{"formula": "TiVO₄", "sg": "#31", "case": "(1 0 0) surface, 7.4 Å slab", "xc": "PBEsol", "workfunction [eV]": 4.7}
{"formula": "HfN", "sg": "#194", "case": "(101̄0) surface, 8.1 Å slab", "xc": "PW91", "workfunction [eV]": 3.1, "experiment": "HfN (Fm-3m): work function = 3.7 eV"}
{"formula": "alpha-Zr", "case": "(112̄0) surface, 8.0 Å slab", "xc": "BLYP", "workfunction [eV]": 2.8, "experiment": "Zr (P63/mmc): work function = 4.09 eV"}
{"formula": "Hf₂Zr₂Se₃STe₄", "case": "atomically thin sheet", "xc": "PBE", "workfunction [eV]": 4.9}
{"formula": "Ga₂AlSb₃", "sg": "#44", "case": "(1 0 0) surface, 6.5 Å slab", "xc": "PBEsol", "workfunction [eV]": 4.8}
{"formula": "NiP2", "case": "(001) film, about 14 Å thick, with Se for the outermost P", "xc": "PBEsol", "workfunction [eV]": 4.8}
{"formula": "IrNiGaBi", "sg": "#31", "case": "(1 0 0) surface, 3.9 Å slab", "xc": "LDA", "workfunction [eV]": 4.2}
{"formula": "hcp Cu", "sg": "#194", "case": "(0001) surface, 8.3 Å slab", "xc": "PBEsol", "workfunction [eV]": 5.0, "experiment": "Cu (Fm-3m): work function = 4.46 eV (polycrystal, contact potential)"}